Calculated properties

Calculations on lithium substituting for zinc (Li_{Zn}) in Ag3ZnIn3 (space group P6_3/mmc, #194) (1 in 4) with HSEsol (remark: doubtful) yield an electronic DOS in a window of about ±0.4 eV centered on the Fermi energy of 0.283 states/eV per atom. With WC, we obtain for a neutral O vacancy in SrLa2AlO (space group P4/mmm) (30-atom cell) an electronic DOS in a window of about ±0.4 eV centered on the Fermi energy of 0.706 states/eV per atom. Calculations on a neutral gold monovacancy (V_{Au}) in Sr2CaAu2 (space group P4/mbm, #127) (40-atom cell) with r²SCAN yield an electronic DOS in a window of about ±0.4 eV centered on the Fermi energy of 0.590 states/eV per atom. Calculations on a neutral Rh vacancy (site 3 of 3) in Sr2Rh4CuSb3 (space group P-4m2) (30-atom cell) with HSE06 yield an electronic DOS in a window of about ±0.4 eV centered on the Fermi energy of 0.477 states/eV per atom. With rev-vdW-DF2, we obtain for phosphorus substituting for germanium (P_{Ge}) (next to 1 Ge, 1 Si and 2 Sn) in Sn2SiGe2 (space group Cm, #8) (25% P) an electronic DOS in a window of about ±0.4 eV centered on the Fermi energy of 0.266 states/eV per atom. Calculations on a neutral V vacancy in VMo2CrN4 (space group P3m1) (32-atom cell) with HSE06 yield an electronic DOS in a window of about ±0.4 eV centered on the Fermi energy of 0.210 states/eV per atom, a spin polarization ratio near the Fermi energy of 8.53 %, a cell spin magnetic moment of 9.471 μB and a largest atomic spin magnetic moment of 2.461 μB. With GGA-PBEsol, we obtain for gold substituting for copper (Au_{Cu}) in Sc4AgCu (space group P4/mmm, #123) (1 in 4) an electronic DOS in a window of about ±0.4 eV centered on the Fermi energy of 1.291 states/eV per atom, a spin polarization ratio near the Fermi energy of 6.91 %, a cell spin magnetic moment of 6.877 μB and a largest atomic spin magnetic moment of 0.328 μB. Calculations on a neutral chromium antisite on the phosphorus site (Cr_{P}) (9-fold site) in MgCr6P4 (space group P-6m2, #187) (33-atom cell) with GGA-PBEsol yield an electronic DOS in a window of about ±0.4 eV centered on the Fermi energy of 1.014 states/eV per atom, a spin polarization ratio near the Fermi energy of -1.63 %, a cell spin magnetic moment of 1.932 μB and a largest atomic spin magnetic moment of 0.293 μB. With optB86b-vdW, we obtain for NbPd2 (space group Immm, #71) an electronic DOS in a window of about ±0.4 eV centered on the Fermi energy of 0.648 states/eV per atom. With GGA-PBEsol, we obtain for germanium substituting for cobalt (Ge_{Co}) in PtCoO2 (space group R-3m, #166) (1 in 7) an electronic DOS in a window of about ±0.4 eV centered on the Fermi energy of 0.393 states/eV per atom. With vdW-DF, we obtain for platinum substituting for palladium (Pt_{Pd}) (4-fold site) in BaPd2P2 (space group Cmme, #67) (1 in 12) an electronic DOS in a window of about ±0.4 eV centered on the Fermi energy of 0.507 states/eV per atom. Calculations on Sc6S5 (space group C2/m) with r²SCAN yield an electronic DOS in a window of about ±0.4 eV centered on the Fermi energy of 0.501 states/eV per atom. With GGA-PBEsol, we obtain for gold substituting for titanium (Au_{Ti}) in Ti2ZnN MAX phase (25% Au) an electronic DOS in a window of about ±0.4 eV centered on the Fermi energy of 0.385 states/eV per atom. With r²SCAN, we obtain for manganese substituting for molybdenum (Mn_{Mo}) in TiMoAl4 (space group I-4m2, #119) (1 in 4) an electronic DOS in a window of about ±0.4 eV centered on the Fermi energy of 0.525 states/eV per atom, a spin polarization ratio near the Fermi energy of -2.81 %, a cell spin magnetic moment of 3.225 μB and a largest atomic spin magnetic moment of 3.359 μB. Calculations on the neutral oxygen interstitial (O_{i}) in VTiTaC3 (space group P3m1, #156) (24-atom cell) with TM yield an electronic DOS in a window of about ±0.4 eV centered on the Fermi energy of 0.315 states/eV per atom. With LAK, we obtain for Ti4CuSe8 (space group I-4m2) an electronic DOS in a window of about ±0.4 eV centered on the Fermi energy of 0.519 states/eV per atom. With GGA-PBEsol, we obtain for copper substituting for niobium (Cu_{Nb}) in Nb3S4 (space group P6_3/m, #176) (1 in 12) an electronic DOS in a window of about ±0.4 eV centered on the Fermi energy of 0.400 states/eV per atom. Calculations on a neutral palladium monovacancy (V_{Pd}) (13-fold site) in Pd3Al (space group P4/mbm, #127) (32-atom cell) with HSE06 yield an electronic DOS in a window of about ±0.4 eV centered on the Fermi energy of 0.309 states/eV per atom. Calculations on F substituting for C (site 1 of 3) in Ti3MoC3N (space group R3m) (1 in 12) with LDA yield an electronic DOS in a window of about ±0.4 eV centered on the Fermi energy of 0.365 states/eV per atom. With r²SCAN, we obtain for Cu2ZnGeTeSe3 (space group Cm) an electronic DOS in a window of about ±0.4 eV centered on the Fermi energy of 0.096 states/eV per atom and an energy of mixing ΔE_mix (reference states: Cu2ZnGeTe4 and Cu2ZnGeSe4, both in space group I-42m) of 12.56 meV/atom. With GGA-PBEsol, we obtain for magnesium substituting for manganese (Mg_{Mn}) in Mn2Al (space group I4/mmm, #139) (1 in 18) an electronic DOS in a window of about ±0.4 eV centered on the Fermi energy of 0.864 states/eV per atom. With r²SCAN, we obtain for Be2Cd2SnPb3As8 (space group C2, #5) an electronic DOS in a window of about ±0.4 eV centered on the Fermi energy of 0.101 states/eV per atom and an energy of mixing ΔE_mix (reference states: BeCdSn2As4 and BeCdPb2As4, both in space group I-4) of -1.904 meV/atom. With r²SCAN, we obtain for a neutral niobium antisite on the cobalt site (Nb_{Co}) (site 1 of 4) in Nb3Co8Al (space group P3m1, #156) (36-atom cell) an electronic DOS in a window of about ±0.4 eV centered on the Fermi energy of 1.024 states/eV per atom, a spin polarization ratio near the Fermi energy of -30.38 %, a cell spin magnetic moment of 36.72 μB and a largest atomic spin magnetic moment of 1.753 μB. With GGA-PBEsol, we obtain for Nb substituting for Ir in Sr3CoIrO6 (space group R-3c) (1 in 4) an electronic DOS in a window of about ±0.4 eV centered on the Fermi energy of 0.392 states/eV per atom, a spin polarization ratio near the Fermi energy of -72.69 %, a cell spin magnetic moment of 14 μB and a largest atomic spin magnetic moment of 2.583 μB. With TM, we obtain for dihafnium sulfide (Hf2S) (space group P6_3/mmc, #194) an electronic DOS in a window of about ±0.4 eV centered on the Fermi energy of 0.453 states/eV per atom. With HSE06, we obtain for tin substituting for aluminum (Sn_{Al}) (site 1 of 2) in MnGaAl (space group Amm2, #38) (1 in 12) (remark: doubtful: the cells may be in different spin or electronic states, so their differences needn't come from the stated change) an electronic DOS in a window of about ±0.4 eV centered on the Fermi energy of 0.333 states/eV per atom, a spin polarization ratio near the Fermi energy of -17.41 %, a cell spin magnetic moment of 28 μB and a largest atomic spin magnetic moment of 3.045 μB. Calculations on Ta2PdC (space group R-3m, #166) with GGA-PBEsol yield an electronic DOS in a window of about ±0.4 eV centered on the Fermi energy of 0.545 states/eV per atom. Calculations on a neutral magnesium monovacancy (V_{Mg}) (site 2 of 3) in Mg5HfAg4 (space group P4/mmm, #123) (40-atom cell) with GGA-PBEsol yield an electronic DOS in a window of about ±0.4 eV centered on the Fermi energy of 0.474 states/eV per atom. With WC, we obtain for Au substituting for Ir in ZrIr2Cu (space group P4/mmm) (25% Au) an electronic DOS in a window of about ±0.4 eV centered on the Fermi energy of 0.298 states/eV per atom. With r²SCAN, we obtain for Mn4AuSiC2 (space group P-6m2) an electronic DOS in a window of about ±0.4 eV centered on the Fermi energy of 0.426 states/eV per atom, a spin polarization ratio near the Fermi energy of -37.27 % and a largest atomic spin magnetic moment of 2.672 μB. Calculations on bromine substituting for oxygen (Br_{O}) in rutile vanadium(IV) oxide (1 in 16) with r²SCAN+rVV10 (remark: doubtful: the cells may differ in a second way, such as a distortion that only some of them made, so their differences needn't come from the stated change) yield an electronic DOS in a window of about ±0.4 eV centered on the Fermi energy of 0.229 states/eV per atom. Calculations on YAlGe (space group I4/mmm, #139) with mTASK yield an electronic DOS in a window of about ±0.4 eV centered on the Fermi energy of 0.320 states/eV per atom.